Computed values

EuZn2Sb2 [P-3m1, trigonal]
functional: r2SCAN+rVV10
mean interband ε2 from 800 to 2500 nm: 6.0

Ca7Mg [Fm-3m, cubic]
functional: r²SCAN
mean interband ε2 from 800 to 2500 nm: 18